DFT results

gaseous LiCl (name: lithium chloride) was studied in ωB97X-D3(BJ), where its Hirshfeld charge q(Li) equals 0.57 e and its Hirshfeld charge q(Cl) equals -0.57 e. Within ωB97X-D3(BJ), gaseous LiBr (name: lithium bromide) is found to have a Hirshfeld charge q(Li) of 0.55 e and a Hirshfeld charge q(Br) of -0.55 e. gaseous LiMe⁺ (doublet, cation of: methyllithium) was studied in ωB97X-D3(BJ), where its Hirshfeld charge q(Li) equals 0.80 e, its q_Hirshfeld(CH₃) equals 0.20 e, its Hirshfeld ρ_s(Li) equals 0.09 and its Hirshfeld spin population ρ_s(CH₃) equals 0.91.